Calculated properties

Within a study of an altermagnet's splitting in HSE06 (with r2SCAN+rVV10's k-mesh correction), MnS [P6₃/mmc, No. 194] is found to have an average altermagnetic splitting ⟨ΔE⟩ from HSE06 of 0.269 eV.

Within a study of an altermagnet's splitting in HSE06 (with r2SCAN's k-mesh correction), Mn₂ZnO₃ [Cc, No. 9] (remark: from a coarse k-mesh) is found to have an average altermagnetic splitting ⟨ΔE⟩ from HSE06 of 0.075 eV.

MnCuTlS₂ [I-4m2, No. 119] was studied in a test of r2SCAN's magnetic order (no splitting calculated), where its average altermagnetic splitting ⟨ΔE⟩ from HSE06 equals 0.000 eV.

Within a study of an altermagnet's splitting in HSE06 (with r2SCAN+U's k-mesh correction), MnCu₃Ba₄O₈ [P4₂/mmc, No. 131] (remark: from a coarse k-mesh) is found to have an average altermagnetic splitting ⟨ΔE⟩ from HSE06 of 0.100 eV.